With r²SCAN, we obtain for Si3GeN4SeO in P1 (ε_biax = -1.5% in the (100) plane) a longest Se bond length in the first coordination shell of 2.264 Å and a lattice strain Δd/d0 of the (100) planes of 0.518 %. With PBE+D3(BJ), we obtain for ReSSe in P-1 a longest Se bond length in the first coordination shell of 2.620 Å. With GGA-PBEsol, we obtain for ZnSeO3 in Pbca (+2.25% uniaxial strain along [100]) a longest Se bond length in the first coordination shell of 1.754 Å and a ⟨ε⊥⟩ of -0.522 %. Calculations on SnGe5Se6 in Pm (ε_biax = -0.5% in the (001) plane) with GGA-PBEsol yield a longest Se bond length in the first coordination shell of 3.072 Å and a lattice strain Δd/d0 of the (001) planes of 0.055 %. Calculations on Cd3S2Se in C2/m (-3.6% biaxial strain in the (001) plane) with GGA-PBEsol yield a longest Se bond length in the first coordination shell of 2.801 Å and a lattice strain Δd/d0 of the (001) planes of 3.392 %. Calculations on Be3ZnO3Se in Pm (uniaxially strained by +0.75% along [100]) with GGA-PBEsol yield a longest Se bond length in the first coordination shell of 2.751 Å and a ⟨ε⊥⟩ of -0.200 %. With PBE+D3(BJ), we obtain for PdNb2S3Se3 in Cm (uniaxially strained by -0.8% along [010]) a longest Se bond length in the first coordination shell of 2.742 Å and a ⟨ε⊥⟩ of 0.148 %.